First-principles data

Ca1 Co1 Fe1 Si2 [I-4m2, No. 119] by r2SCAN → shortest Co–Si bond length 2.27 angstrom, shortest Fe–Si bond length 2.27 angstrom, shortest Ca–Si bond length 3.07 angstrom
Ra2ScAmO6 [Fm-3m] by r2SCAN → shortest Sc–O bond length 2.13 angstrom, shortest Am–O bond length 2.14 angstrom, shortest Ra–O bond length 3.02 angstrom